Crystal	Symmetry	Theory	Speed of sound (longitudinal, polycrystalline) [km/s]	Transverse elastic wave velocity in the polycrystal [km/s]	Debye temperature derived from elastic moduli [K]
half-Heusler HfRhAs	F-43m	PET-OMAD-S+D3(BJ) (machine-learned potential)	4.774	2.305	296.3
PdCu4Sn	F-43m, no. 216	PET-OMAD-S (machine-learned potential)	4.192	1.813	256.8